PbTiO3 (perovskite, 8 f.u. cell, 1 Zr in place of Ti), sp. gr. P4mm, zero applied stress | PBEsol (remark: not checked against measurements; functionals give different forms of the perovskite cell) | lowest optical phonon frequency at q = 0 (40-atom cell, no non-analytic correction) 48 cm^-1 | highest zone-centre optical phonon frequency in the 40-atom cell without LO-TO splitting 827 cm^-1